DFT results

crystal & symmetry & functional & remark & ΔE relative to Pmmn [meV per atom] \\
\hline
intermetallic PtCu & C2/m & DFT-LDA & doubtful: it includes the strain energy of another functional's geometry & -25.81 \\